Calculated properties

r2SCAN predicts that AuCaGa (P-6m2) has a N(EF) with SOC of 0.42 per eV per atom.